Computed values

We ran r2SCAN meta-GGA on the 12 non-hydroxyl O atoms (those within 4 Å of the defect) at interstitial H (charge -1; as a hydroxyl; nearest metals Ga at 2.5 Å, In at 2.6 Å, Zn at 2.8 Å, Zn at 2.9 Å and In at 3.1 Å) in amorphous InGaZnO4 (remark: not checked against measurements; a learned potential made the glass; it may ionize in a larger cell; metals trap two of the electrons, and in HSE06 such forms are almost never as stable as charge +1; without the cell's charged background, about 0.2 eV higher per unit of positive charge) and found that its mean initial-state ΔEB(O 1s) relative to the same atoms with no defect is -0.03 eV.
When the 10 non-hydroxyl O atoms (those within 4 Å of the defect) at interstitial H (charge -1; as a hydroxyl; nearest metals Zn at 2.4 Å, Zn at 2.5 Å, In at 2.5 Å, In at 2.6 Å and In at 2.7 Å) in amorphous In-Zn oxide (In:Zn = 1:1) is calculated with r2SCAN meta-GGA (remark: not checked against measurements; a learned potential made the glass; it may ionize in a larger cell; metals trap two of the electrons, and in HSE06 such forms are almost never as stable as charge +1; includes a lasting rearrangement of the glass; without the cell's charged background, about 0.2 eV higher per unit of positive charge), the mean initial-state ΔEB(O 1s) relative to the same atoms with no defect is -0.20 eV.
When the 11 O atoms (those within 4 Å of the defect) at an O vacancy (charge 0; the missing O was bonded to 3 In; nearest metals In at 1.3 Å, In at 2.2 Å, In at 3.0 Å, Zn at 3.3 Å and In at 3.3 Å) in amorphous mixed oxide of indium, gallium and zinc in the atomic proportions 5:1:6 is calculated with r2SCAN meta-GGA (remark: not checked against measurements; a learned potential made the glass; includes a lasting rearrangement of the glass), the mean initial-state ΔEB(O 1s) relative to the same atoms with no defect is -0.04 eV.
When the 12 O atoms (those within 4 Å of the defect) at an O vacancy (charge 0; the missing O was bonded to 2 In and 1 Ga; nearest metals In at 1.7 Å, In at 1.9 Å, Ga at 2.3 Å, In at 3.3 Å and In at 3.7 Å) in amorphous In-Ga-Zn oxide (In:Ga:Zn = 3:1:2) is calculated with r2SCAN meta-GGA (remark: not checked against measurements; a learned potential made the glass; it may ionize in a larger cell), the mean initial-state ΔEB(O 1s) relative to the same atoms with no defect is -0.07 eV.
When the 13 O atoms (those within 4 Å of the defect) at an O vacancy holding one H (charge +1; as H on metal; the missing O was bonded to 3 In; nearest metals In at 1.9 Å, In at 2.2 Å, In at 2.8 Å, In at 3.3 Å and In at 3.6 Å) in amorphous mixed oxide of indium, gallium and zinc in the atomic proportions 10:1:1 is calculated with r2SCAN meta-GGA (remark: not checked against measurements; a learned potential made the glass; without the cell's charged background, about 0.2 eV higher per unit of positive charge), the mean initial-state ΔEB(O 1s) relative to the same atoms with no defect is 0.17 eV.
When the 12 O atoms (those within 4 Å of the defect) at an O vacancy holding one H (charge -1; as H on metal; the missing O was bonded to 1 In and 2 Ga; nearest metals Ga at 1.8 Å, Ga at 2.0 Å, Ga at 2.8 Å, In at 3.0 Å and Zn at 3.3 Å) in amorphous mixed oxide of indium, gallium and zinc in the atomic proportions 1:3:2 is calculated with r2SCAN meta-GGA (remark: not checked against measurements; a learned potential made the glass; metals trap two of the electrons, and in HSE06 such forms are almost never as stable as charge +1; includes a lasting rearrangement of the glass; without the cell's charged background, about 0.2 eV higher per unit of positive charge), the mean initial-state ΔEB(O 1s) relative to the same atoms with no defect is -0.23 eV.
When the 11 O atoms (those within 4 Å of the defect) at an O vacancy (charge 0; the missing O was bonded to 1 In and 3 Zn; nearest metals In at 1.6 Å, Zn at 1.8 Å, Zn at 2.3 Å, Zn at 2.4 Å and Ga at 3.6 Å) in amorphous mixed oxide of indium, gallium and zinc in the atomic proportions 1:1:2 is calculated with r2SCAN meta-GGA (remark: not checked against measurements; a learned potential made the glass), the mean initial-state ΔEB(O 1s) relative to the same atoms with no defect is 0.19 eV.
We ran r2SCAN meta-GGA on the 11 non-hydroxyl O atoms (those within 4 Å of the defect) at interstitial H (charge -1; as a hydroxyl; nearest metals In at 2.5 Å, In at 2.8 Å, In at 2.8 Å, In at 3.1 Å and In at 3.4 Å) in amorphous In-Zn oxide (In:Zn = 2:1) (remark: not checked against measurements; a learned potential made the glass; metals trap two of the electrons, and in HSE06 such forms are almost never as stable as charge +1; includes a lasting rearrangement of the glass; without the cell's charged background, about 0.2 eV higher per unit of positive charge) and found that its mean initial-state ΔEB(O 1s) relative to the same atoms with no defect is -0.01 eV.
When the 12 O atoms (those within 4 Å of the defect) at an O vacancy (charge 0; the missing O was bonded to 2 In and 2 Zn; nearest metals In at 2.0 Å, In at 2.2 Å, Zn at 2.6 Å, Zn at 3.1 Å and In at 3.7 Å) in amorphous In-Ga-Zn oxide (In:Ga:Zn = 2:1:2) is calculated with r2SCAN meta-GGA (remark: not checked against measurements; a learned potential made the glass; it may ionize in a larger cell), the mean initial-state ΔEB(O 1s) relative to the same atoms with no defect is -0.01 eV.
We ran r2SCAN meta-GGA on the 15 O atoms (those within 4 Å of the defect) at an O vacancy holding one H (charge -1; as H on metal; the missing O was bonded to 1 Ga and 2 Zn; nearest metals Zn at 2.0 Å, Zn at 2.0 Å, Ga at 2.1 Å, In at 2.6 Å and Ga at 3.3 Å) in amorphous mixed oxide of indium, gallium and zinc in the atomic proportions 5:1:3 (remark: not checked against measurements; a learned potential made the glass; metals trap two of the electrons, and in HSE06 such forms are almost never as stable as charge +1; without the cell's charged background, about 0.2 eV higher per unit of positive charge) and found that its mean initial-state ΔEB(O 1s) relative to the same atoms with no defect is -0.05 eV.
We ran r2SCAN meta-GGA on the 12 O atoms (those within 4 Å of the defect) at interstitial H (charge -1; as H on metal; nearest metals In at 1.8 Å, In at 1.9 Å, Ga at 2.8 Å, Ga at 3.0 Å and Ga at 3.7 Å) in amorphous In-Ga mixed oxide with a molar In-to-Ga ratio of 3:1 (remark: not checked against measurements; a learned potential made the glass; usually not the lowest form at this charge; without the cell's charged background, about 0.2 eV higher per unit of positive charge) and found that its mean initial-state ΔEB(O 1s) relative to the same atoms with no defect is -0.14 eV.
When the 13 O atoms (those within 4 Å of the defect) at an O vacancy (charge 0; the missing O was bonded to 4 Ga; nearest metals Ga at 1.4 Å, Ga at 2.0 Å, Ga at 2.1 Å, Ga at 2.2 Å and Ga at 3.4 Å) in Ga2O3 in the amorphous phase is calculated with r2SCAN meta-GGA (remark: not checked against measurements; a learned potential made the glass), the mean initial-state ΔEB(O 1s) relative to the same atoms with no defect is 0.04 eV.
When the 12 O atoms (those within 4 Å of the defect) at interstitial H (charge -1; as H on metal; nearest metals In at 1.9 Å, Ga at 2.4 Å, In at 2.6 Å, Ga at 2.9 Å and In at 3.0 Å) in amorphous In-Ga mixed oxide with a molar In-to-Ga ratio of 2:1 is calculated with r2SCAN meta-GGA (remark: not checked against measurements; a learned potential made the glass; usually not the lowest form at this charge; without the cell's charged background, about 0.2 eV higher per unit of positive charge), the mean initial-state ΔEB(O 1s) relative to the same atoms with no defect is -0.07 eV.
We ran r2SCAN meta-GGA on the 10 O atoms (those within 4 Å of the defect) at interstitial H (charge -1; as H on metal; nearest metals In at 1.9 Å, In at 1.9 Å, In at 2.6 Å, In at 2.6 Å and In at 3.8 Å) in In2O3 in the amorphous phase (remark: not checked against measurements; a learned potential made the glass; usually not the lowest form at this charge; without the cell's charged background, about 0.2 eV higher per unit of positive charge) and found that its mean initial-state ΔEB(O 1s) relative to the same atoms with no defect is -0.14 eV.
We ran r2SCAN meta-GGA on the 13 O atoms (those within 4 Å of the defect) at an O vacancy (charge +2; the missing O was bonded to 2 In and 1 Ga; nearest metals In at 2.1 Å, In at 2.7 Å, Ga at 3.0 Å, Ga at 3.1 Å and Ga at 3.2 Å) in amorphous In-Ga oxide (In:Ga = 1:1) (remark: not checked against measurements; a learned potential made the glass; includes a lasting rearrangement of the glass; without the cell's charged background, about 0.2 eV higher per unit of positive charge) and found that its mean initial-state ΔEB(O 1s) relative to the same atoms with no defect is -0.04 eV.